Computed values

r²SCAN+rVV10 run on MoTeSe (space group P-6m2) finished: elastic modulus c11 = 157 GPa, elastic modulus c12 = 37.6 GPa, elastic modulus c13 = 11.6 GPa, elastic modulus c33 = 46.6 GPa, elastic modulus c44 = 16.8 GPa
r2SCAN run on MnV2Se2S2 (space group C2/m) finished: elastic modulus c46 = -5.2 GPa
r²SCAN+rVV10 run on C10H8CoN8O2 (space group P-1) finished: elastic modulus c45 = -0.6 GPa, elastic modulus c46 = 1.0 GPa, elastic modulus c56 = 1.5 GPa
r²SCAN+rVV10 run on C4H6CdN8S2 (space group P2_1/c, No. 14) finished: elastic modulus c11 = 50.5 GPa, elastic modulus c12 = 13.6 GPa, elastic modulus c13 = 15.4 GPa, elastic modulus c22 = 33.7 GPa, elastic modulus c23 = 20.8 GPa, elastic modulus c33 = 39.1 GPa